Calculated properties

With PBE0-D3(BJ)/SMD//B3LYP-D4, we obtain for Hf–O bond cleavage by F⁻ in the hafnium silicate cluster model HfF₃-OSi(OH)₃ in aqueous solution (3 further explicit waters, etchant at 1 mol/L, a path on which the metal first binds the new group) (remark: this method missed its lab check; the metal has fewer neighbors than in many solids, so may react far more easily than its film; the metal may hold too few waters; ωB97M-V's barriers on metals are below measured ones; forms with a further bridge, which can be much lower, were left out) a Gibbs free energy of activation ΔG‡ at 25 °C for the greatest climb from the reactants or any previously reached minimum of 56.9 kJ mol⁻¹ and a log10 of the Eyring rate constant per bond (s⁻¹) at 25 °C and 1 M etchant of 2.8. Calculations on (Zn, Ti)-codoped w-GaN with Zn on 16.7% and Ti on 16.7% of cation sites ((0001) film at 0% biaxial strain, one quasi-random Ga32Zn8Ti8N48 cell, lowest unconstrained path found for polarization reversal in 48 formula units) with DFT (PBEsol) (remark: not checked against measurements) yield a transition-state energy for polarization switching, relative to the initial polar state of 92.0 meV per formula unit. Calculations on an O atom (bonded to 1 In and 2 Ga at 1.82 to 2.26 Å) in a-InGaZnO (In:Ga:Zn = 1:2:1) (defect-free, quenched sample 6) with r2SCAN meta-GGA (remark: such values missed their lab check; a learned potential made the glass) yield a ¹⁷O QCC (C_Q) of 5.34 MHz and a quadrupole asymmetry parameter η of 0.63. Calculations on Zn substituting for Al at the Σ3 (112)[1-10] symmetric tilt grain boundary in CsCl-type IrAl (one solute atom per 0.88 nm²) with r2SCAN meta-GGA (remark: not checked against measurements) yield a segregation energy at the most stable site, relative to a substitutional site in bulk IrAl (negative = favorable segregation) of -0.04 eV.